DFT results

Within GGA-PBE, antiperovskite Sc3AlC is found to have a bulk elastic modulus of 101 GPa. Within r²SCAN+rVV10, CsCrAs (P4/nmm) is found to have a D_calc of 5.10 g/cm³, a formation energy ΔEcp relative to the most competing phases of 1 meV per atom, a cohesive energy (E_coh) of 2.96 eV atom⁻¹ and a density of states at the Fermi level of 0.36 per eV per atom. ThNi8BeSi4 (I4/mcm) was studied in PBEsol, at 300 K with vibrations, where its vibrationally corrected PBEsol equilibrium volume at room temperature equals 12.00 Å³/atom. Within r²SCAN, AgPbF6 (P42/m) is found to have a cell volume per atom of 12.5 Å³/atom.